Computed values

B1 CaSe, on the r2SCAN+rVV10 structure
functional: r2SCAN
remark: of the electrons alone, at long wavelengths
refractive index: 2.26
birefringence Δn: 0.000
expt.: refractive index = 2.274 (B1, at 589 nm)